- Sc3Cu4Ga4 (Immm): r²SCAN ρλ figure of merit along the worst transport axis 15.7 ×10⁻¹⁶ Ω m²